Computed values

1. Zr2O2TeS [Imma]: HSE06+D3 mean interatomic distance between sulfur and its 12 nearest neighbouring atoms 3.118 Å